{"formula": "HfZrC2", "sg": "No. 166", "case": "neutral Hf monovacancy, 28-atom supercell, elemental reference states", "xc": "PET-OMat-S (machine-learned potential)", "formation enthalpy [eV]": 9.03}
{"formula": "Na2TaNbO6", "sg": "No. 5", "case": "neutral Na monovacancy (site 2 of 2), 30-atom supercell, elemental reference states", "xc": "PET-OMat-S (machine-learned potential)", "formation enthalpy [eV]": 3.75}
{"formula": "Ga2AlAs3", "sg": "No. 156", "case": "neutral Al-on-Ga antisite (site 2 of 2), 24-atom supercell, elemental reference states", "xc": "vdW-DF", "remark": "doubtful: it includes the strain energy of another functional's geometry", "formation enthalpy [eV]": -0.56}
{"formula": "cubic indium nitride", "case": "neutral N monovacancy, 32-atom supercell, In-rich conditions", "xc": "DFT (LDA)", "remark": "doubtful: it includes the strain energy of another functional's geometry", "formation enthalpy [eV]": 1.56}
{"formula": "GeBiSb3Te7", "sg": "No. 156", "case": "neutral Sb monovacancy (site 2 of 3), 36-atom supercell, elemental reference states", "xc": "DFT-PBE", "remark": "doubtful: it includes the strain energy of another functional's geometry", "formation enthalpy [eV]": 1.57}
{"formula": "TiNbCN", "sg": "P-1", "case": "neutral Ti-on-Nb antisite, 32-atom cell, from the pure elements", "xc": "vdW-DF-C09", "remark": "doubtful: it includes the strain energy of another functional's geometry", "formation enthalpy [eV]": -1.07}
{"formula": "BaSrF4", "sg": "No. 166", "case": "neutral Sr-on-Ba antisite, 24-atom supercell, elemental reference states", "xc": "DFT-PBE", "formation enthalpy [eV]": -0.14}
{"formula": "Zn2SSe", "sg": "No. 115", "case": "neutral Se-on-S antisite, +3% biaxial (001) strain, 32-atom supercell, elemental reference states", "xc": "SCAN", "remark": "doubtful: it includes the strain energy of another functional's geometry", "formation enthalpy [eV]": 0.17}
{"formula": "In2PSb", "sg": "No. 160", "case": "neutral native Sb interstitial, 28-atom supercell, elemental reference states", "xc": "DFT (LDA)", "remark": "doubtful: it includes the strain energy of another functional's geometry", "formation enthalpy [eV]": 2.13}
{"formula": "Li6AgZn", "sg": "No. 166", "case": "neutral Li-on-Ag antisite, 32-atom supercell, elemental reference states", "xc": "PET-OMAD-S (machine-learned potential)", "formation enthalpy [eV]": 0.60}
{"formula": "LaCuSb2", "sg": "P4/nmm", "case": "neutral La vacancy, 32-atom cell, from the pure elements", "xc": "PET-MAD-S 1.6 (machine-learned potential)", "formation enthalpy [eV]": 4.29}
{"formula": "Zn2Sn3O8", "sg": "No. 186", "case": "neutral Zn monovacancy (4-fold site), 26-atom supercell, elemental reference states", "xc": "MACE-MPA-0+D3(BJ) (machine-learned potential)", "formation enthalpy [eV]": 5.39}
{"formula": "ZrPtSi", "sg": "No. 62", "case": "neutral Si monovacancy, 24-atom supercell, elemental reference states", "xc": "r²SCAN+rVV10", "remark": "doubtful: it includes the strain energy of another functional's geometry", "formation enthalpy [eV]": 3.21}
{"formula": "SnSi9", "sg": "No. 8", "case": "neutral Sn-on-Si antisite (site 1 of 9), 30-atom supercell, Si-rich conditions", "xc": "DFT (r2SCAN)", "formation enthalpy [eV]": -0.33}
{"formula": "In4P2AsSb", "sg": "No. 160", "case": "neutral P monovacancy (site 2 of 2), 32-atom supercell, elemental reference states", "xc": "DFT (r2SCAN)", "remark": "doubtful", "formation enthalpy [eV]": 2.15}
{"formula": "Hf2ZrNbN4", "sg": "No. 65", "case": "neutral Nb monovacancy, 32-atom supercell, elemental reference states", "xc": "PET-MAD-S 1.6 (machine-learned potential)", "formation enthalpy [eV]": 0.46}
{"formula": "TiSn3S7Se", "case": "neutral Se-on-S antisite (site 3 of 5) in a sheet, 36-atom cell, from the pure elements", "xc": "DFT-PBEsol", "remark": "doubtful: it includes the strain energy of another functional's geometry", "formation enthalpy [eV]": 0.24}
{"formula": "FeB-type hafnium monosilicide", "sg": "No. 62", "case": "neutral Si monovacancy, 32-atom supercell, Hf-rich conditions", "xc": "DFT-PBE", "formation enthalpy [eV]": 0.90}
{"formula": "B20 PtAl", "case": "neutral interstitial N, 32-atom supercell, elemental reference states", "xc": "PET-OMat-S (machine-learned potential)", "formation enthalpy [eV]": 2.51}
{"formula": "ScAlN2", "sg": "No. 123", "case": "neutral N monovacancy (next to 4 Al and 2 Sc), 64-atom supercell, elemental reference states", "xc": "DFT-PBEsol", "formation enthalpy [eV]": 3.43}
{"formula": "Sn2PtS4Se2", "sg": "P-3m1", "case": "neutral Pt-on-Sn antisite, 36-atom cell, from the pure elements", "xc": "rev-vdW-DF2", "formation enthalpy [eV]": -0.29}
{"formula": "Al3PAs2", "sg": "No. 8", "case": "neutral Al monovacancy (site 4 of 6), 36-atom supercell, elemental reference states", "xc": "DFT-PBE", "formation enthalpy [eV]": 4.27}
{"formula": "MoRe3S4Te4", "sg": "No. 160", "case": "neutral S-on-Re antisite, 48-atom supercell, elemental reference states", "xc": "DFT-PBE", "remark": "doubtful: it includes the strain energy of another functional's geometry", "formation enthalpy [eV]": 3.14}
{"formula": "demicheleite-(Br) (bismuth sulfobromide)", "sg": "No. 62", "case": "neutral S monovacancy, 24-atom supercell, elemental reference states", "xc": "PBE+D3(BJ)", "formation enthalpy [eV]": 1.74}
{"formula": "ZrTi3O8", "sg": "Cm", "case": "neutral Ti vacancy (site 3 of 3), 36-atom cell, from the pure elements", "xc": "DFT-PBEsol", "formation enthalpy [eV]": 15.73}
{"formula": "Cd2SSe", "sg": "P3m1", "case": "neutral Cd vacancy (next to 1 S and 3 Se), 36-atom cell, from the pure elements", "xc": "DFT-PBEsol", "formation enthalpy [eV]": 3.33}
{"formula": "SiGe", "sg": "No. 1", "case": "neutral Ge-on-Si antisite (site 1 of 5), 30-atom supercell, Ge-rich conditions", "xc": "LAK", "remark": "doubtful: it includes the strain energy of another functional's geometry", "formation enthalpy [eV]": 0.20}
{"formula": "Sn2GeSiO8", "sg": "No. 3", "case": "neutral Sn-on-Ge antisite, 48-atom supercell, elemental reference states", "xc": "r²SCAN+D3(BJ)-ATM", "formation enthalpy [eV]": 0.53}
{"formula": "In4GaAs5", "sg": "No. 160", "case": "neutral In monovacancy (site 2 of 4), 30-atom supercell, elemental reference states", "xc": "WC", "remark": "doubtful: it includes the strain energy of another functional's geometry", "formation enthalpy [eV]": 2.80}
{"formula": "A15 Mo3Al", "sg": "Pm-3n", "case": "neutral Al vacancy, 32-atom cell, Al-rich", "xc": "r²SCAN+rVV10", "remark": "doubtful: it includes the strain energy of another functional's geometry", "formation enthalpy [eV]": 4.12}
{"formula": "HfZrWMo3", "sg": "R3m", "case": "neutral Mo vacancy, 24-atom cell, from the pure elements", "xc": "PET-OMAD-S (machine-learned potential)", "formation enthalpy [eV]": 3.05}
{"formula": "1T-titanium disulfide", "case": "neutral S monovacancy, 27-atom supercell at +3% equibiaxial strain parallel to (0001), S-rich growth conditions", "xc": "PBE+D3(BJ)", "formation enthalpy [eV]": 2.13}